DFT results

At the r²SCAN level, the V_Ti–H complex in titanium nitride (Fm3̄m) (nearest neighbors of H: 1 N) (remark: not checked against measurements) shows a binding energy Eb between the vacancy and the H interstitial (zero-point vibrations omitted, positive if binding is favourable) of 1.84 eV and an E_bind(H_i–vacancy) incl. ZPE (attraction positive) of 1.80 eV.
At the r²SCAN+rVV10 on rescaled r²SCAN geometries level, the V_C–H complex in Ta₂AlC (P6₃/mmc) (nearest neighbors of H: 6 Ta) (remark: not checked against measurements) shows a binding energy Eb between the vacancy and the H interstitial (zero-point vibrations omitted, positive if binding is favourable) of 0.95 eV and an Eb(H–vacancy) for interstitial H (positive = bound, incl. r²SCAN ZPE) of 0.97 eV.
According to RPBE on rescaled r²SCAN geometries, the V_Al–H complex in ruthenium aluminide (Pm3̄m) (H with 1 Ru and 1 Al neighbors, one Ru having left its site to become an antisite on the Al sublattice) (remark: not checked against measurements; the lone vacancy reconstructs, with one Ru atom moved from its own site to a site of Al) has a binding energy Eb between the vacancy and the H interstitial (zero-point vibrations omitted, positive if binding is favourable) of 0.55 eV and an Eb(H–vacancy) for interstitial H (positive = bound, incl. r²SCAN ZPE) of 0.61 eV.
According to r²SCAN, the V_Mo–H complex in dimolybdenum carbide (Pbcn) (H with 3 Mo and 1 C neighbors) (remark: not checked against measurements) has a binding energy Eb between the vacancy and the H interstitial (zero-point vibrations omitted, positive if binding is favourable) of 0.37 eV and an E_bind(H_i–vacancy) incl. ZPE (attraction positive) of 0.33 eV.
According to r²SCAN, hydrogen trapped by the vanadium vacancy in vanadium disilicide (P6₂22) (H with 1 V and 2 Si neighbors) (remark: not checked against measurements) has a binding energy Eb between the vacancy and the H interstitial (zero-point vibrations omitted, positive if binding is favourable) of 0.46 eV and an E_bind(H_i–vacancy) incl. ZPE (attraction positive) of 0.49 eV.
According to PBEsol on rescaled r²SCAN geometries, H trapped at a vacancy of Si in TiSi (Pnma) (H next to 3 Ti) (remark: not checked against measurements) has a binding energy Eb between the vacancy and the H interstitial (zero-point vibrations omitted, positive if binding is favourable) of 1.04 eV and an Eb(H–vacancy) for interstitial H (positive = bound, incl. r²SCAN ZPE) of 1.03 eV.
According to PBEsol on rescaled r²SCAN geometries, the V_Si–H complex in titanium disilicide (Fddd) (H with 1 Si and 2 Ti neighbors) (remark: not checked against measurements) has a binding energy Eb between the vacancy and the H interstitial (zero-point vibrations omitted, positive if binding is favourable) of 0.73 eV and an Eb(H–vacancy) for interstitial H (positive = bound, incl. r²SCAN ZPE) of 0.77 eV.
At the r²SCAN+rVV10 on rescaled r²SCAN geometries level, the V_Ti–H complex in Ti₂AlN (P6₃/mmc) (H with 1 Al and 2 Ti neighbors) (remark: not checked against measurements) shows a binding energy Eb between the vacancy and the H interstitial (zero-point vibrations omitted, positive if binding is favourable) of 0.39 eV and an Eb(H–vacancy) for interstitial H (positive = bound, incl. r²SCAN ZPE) of 0.35 eV.
At the r²SCAN level, the V_Ti–H complex in titanium aluminide (P4/mmm) (H with 3 Ti and 2 Al neighbors) (remark: not checked against measurements; run without spin, though r2SCAN would give the crystal moments) shows a binding energy Eb between the vacancy and the H interstitial (zero-point vibrations omitted, positive if binding is favourable) of 0.23 eV and an E_bind(H_i–vacancy) incl. ZPE (attraction positive) of 0.23 eV.
According to r²SCAN+rVV10 on rescaled r²SCAN geometries, the V_Al–H complex in rhodium aluminide (Pm3̄m) (H with 2 Rh and 1 Al neighbors) (remark: not checked against measurements) has a binding energy Eb between the vacancy and the H interstitial (zero-point vibrations omitted, positive if binding is favourable) of 1.01 eV and an Eb(H–vacancy) for interstitial H (positive = bound, incl. r²SCAN ZPE) of 1.02 eV.
According to PBEsol on rescaled r²SCAN geometries, hydrogen trapped by the vanadium vacancy in vanadium carbide (Fm3̄m) (H coordination: 5 V, host C off-site) (remark: not checked against measurements; run without spin, though r2SCAN would give the crystal moments; the lone vacancy reconstructs, with host C displaced off the lattice sites) has a binding energy Eb between the vacancy and the H interstitial (zero-point vibrations omitted, positive if binding is favourable) of 2.05 eV and an Eb(H–vacancy) for interstitial H (positive = bound, incl. r²SCAN ZPE) of 2.19 eV.
According to PBEsol on rescaled r²SCAN geometries, the V_C–H complex in Ti₂CN (I4₁/amd) (6 Ti adjacent to H, one N atom relocated from its regular position to one of the C sites) (remark: not checked against measurements; the lone vacancy reconstructs, with one N atom moved from its own site to a site of C) has a binding energy Eb between the vacancy and the H interstitial (zero-point vibrations omitted, positive if binding is favourable) of 2.09 eV and an Eb(H–vacancy) for interstitial H (positive = bound, incl. r²SCAN ZPE) of 2.25 eV.